DFT results

At the r²SCAN level, a Zn atom (neighbours O at 1.99, 2.04, 2.04, 2.07 and 2.08 Å; nearest metal Ga at 2.94 Å) in amorphous In-Ga-Zn oxide (In:Ga:Zn = 1:4:1) (defect-free, quenched sample 5) (remark: not checked against measurements; a learned potential made the glass) shows an initial-state ΔBE(Zn 1s) vs. the Zn mean in the defect-free film of -0.64 eV.
At the r2SCAN+rVV10 level, an S vacancy near the interface of amorphous SiO2 on monolayer MoS2 (1.5 Å into the monolayer MoS2 from interface 1, at a site bonded to 3 Mo) (remark: one site in one model; a nearby site is lower; a lower state of another sort isn't counted; includes a wider rearrangement of the stack; not converged with the cell's size; a broken-symmetry spin state; the same calculation in HSE06 missed its lab check) shows a Hubbard U of the defect level, U_eff, with q = -1 as the middle charge state of 0.76 eV.
At the ωB97M-V//ωB97X-D3(BJ) level, the gas-phase ion-pair formation e⁻ + MgCp2(NH3) → MgCp(NH3)⁺ + Cp⁻ + e⁻ (remark: not checked against measurements) shows an E_th (thermochemical, 0 K) of 6.30 eV.
At the HSE06 level, an N vacancy plus H close to the interface between Al2O3 and the (0001) face of GaN (4.1 Å from the Al2O3/Ga-face GaN(0001) interface (interface 1), on the GaN side) (remark: one site in one model; not checked against measurements) shows a binding energy of H relative to a free H atom (positive if bound), charge state +1 before and after binding of 1.36 eV, a binding energy of H relative to a free H atom (positive if bound), charge state 0 before and after binding of 2.33 eV and an energy released on binding a free H atom with the Fermi level at the bottom of the GaN conduction band of 2.14 eV.